First-principles data

PBEsol on HSE06 geometries run on diamond cubic Si in Fd-3m, C on Si's site next to interstitial Co, charge 0, spin 1/2, about C2v symmetry, nucleus: Si with 4 Si at 2.35 to 2.36 Å, 4.56 Å from the atom with the most spin, mean of 4 alike finished: site spin magnetisation (Voronoi-cell integration) = 0.013 electrons